Calculations on alpha-quartz SiO2 (P3221) with HLE17 yield a median photon energy hν for optical transitions of 14.82 eV.
With mBJ, we obtain for monoclinic NaZrPO₅ (C2/c) a median photon energy hν for optical transitions of 11.66 eV.
Calculations on SrCuSeF (P4/nmm) (+1.5% biaxial strain in the (001) plane) with PBEsol+D3(BJ) yield a median photon energy hν for optical transitions of 5.323 eV, a ΔE vs. the undeformed cell of 2.435 meV atom⁻¹ and a mean biaxial stress (tension positive) of 1.569 GPa.
Calculations on scheelite-type LuVO₄ (I4₁/a) with r²SCAN yield a median photon energy hν for optical transitions of 6.867 eV.